Task: estimate the hybrid DFT (HSE06) result for a regular C-C bond with added 2 H near the interface of SiO2 on the polar faces of 4H-SiC (model 4) (1.1 Å into the 4H-SiC from interface 1, the Si face, (0001), of 4H-SiC against SiO2) (remark: one site in one model; the defect moves or rebonds away from this site; not checked against measurements).
Answer: binding energy (positive if bound) relative to 2 separate atoms of interstitial H 7.2 Å into the 4H-SiC (Fermi level at the VBM of 4H-SiC) 2.04 eV, binding energy (positive if bound) relative to 2 separate atoms of interstitial H 7.2 Å into the 4H-SiC (Fermi level at mid-gap of 4H-SiC) 4.53 eV and binding energy (positive if bound) relative to 2 separate atoms of interstitial H 7.2 Å into the 4H-SiC (Fermi level at the CBM of 4H-SiC) 2.22 eV